Simulation summary

According to Hartree-Fock, CdMgSi2As4 (I-4, No. 82) has a volume of 24.7 Å³/atom.
At the MACE-MPA-0+D3(BJ) (machine-learned potential) level, Al2AgNaS4 (I-4, No. 82) shows a Voigt–Reuss–Hill shear modulus of 16.07 GPa, a Young's modulus (Voigt–Reuss–Hill average) of 43.90 GPa, an elastic constant C11 of 88.25 GPa, an elastic constant C12 of 47.97 GPa, an elastic constant C13 of 48.43 GPa and an elastic constant C33 of 51.70 GPa.